Calculated properties

Calculations on CeSn [Pm-3m, No. 221] with BLYP (remark: doubtful: it includes the strain energy of another functional's geometry) yield a ΔHf of -0.37 eV per atom. With MACE-MPA-0 (machine-learned potential), we obtain for Ni3Cu2Ga [Cmmm, No. 65] a ΔHf of -0.16 eV per atom. Calculations on BaSr2GaO4F [I4/mcm, No. 140] with DFT (PBEsol) yield a ΔHf of -2.88 eV per atom. Calculations on CsAgO2 [Cmcm, No. 63] with SevenNet-l3i5 (machine-learned potential) yield a ΔHf of -0.68 eV per atom. Calculations on ZrTa2Ti3Ge2Si [Amm2, No. 38] with optB86b-vdW (remark: doubtful: it includes the strain energy of another functional's geometry) yield a ΔHf of -0.63 eV per atom. With DFT (PBEsol), we obtain for Ir3RhCo6 [P3m1] a ΔHf of 0.07 eV per atom. Calculations on RhPtAl2 [P4/mmm, No. 123] with DFT (r2SCAN) yield a ΔHf of -1.10 eV per atom. Calculations on Ga5Al3N4As4 [R3m, No. 160] with rSCAN (remark: doubtful: it includes the strain energy of another functional's geometry) yield a ΔHf of -0.35 eV per atom.